Calculated properties

Compound & Space group & Case & Method & Remark & Result \\
\hline
Mn2FeSi & F-43m & (110) surface, ending in Mn2FeSi over Mn2FeSi & DFT (r2SCAN) & - & moment within spheres of topmost atoms (Mn) 3.50 μB; moment within spheres of topmost atoms (Fe) 1.90 μB \\
Ti6Pb2O & No. 164 & (10-10) surface plane, outermost layer TiPb, subsurface 2 Ti & DFT (r2SCAN) & - & work function 4.16 eV \\
ZrF4 & No. 14 & Ta_Zr & r2SCAN with HSE06 band edges & further charges may be stable & transition level above valence band (+1/0) 6.29 eV; transition level below conduction band (+1/0) 1.56 eV \\
Cd2Sn2SbP3 & C2 & O on Sb's site, in the growth that favours it most & r2SCAN+rVV10 with HSE06 band edges & - & formation energy with Fermi level at valence band top (charge +1) 1.44 eV; formation energy with Fermi level at valence band top (charge 0) 2.16 eV; formation energy with Fermi level at valence band top (charge -1) 2.63 eV; formation energy with Fermi level at valence band top (charge -2) 4.20 eV \\